First-principles data

Crystal  Case  Functional  Remark  Distance from the H atom to its nearest bonded neighbor, Al, in the -1 charge state [Å]  IAO charge of the H atom, charge state -1 [e]
H interstitial near the amorphous Al$_2$O$_3$/bixbyite In$_2$O$_3$(001) interface  4.9 Å into the amorphous Al2O3 from interface 2, bonded to 1 O at charge +1, bonded to 2 Al at charge -1  HSE06 hybrid DFT  one site in one model; its depth differs with its charge  1.749  -0.26